DFT results

Task: estimate the hybrid DFT (HSE06) result for ordered Hg0.25Mg0.75S0.25Te0.75 in #156.
Answer: atomic volume 31 A^3/atom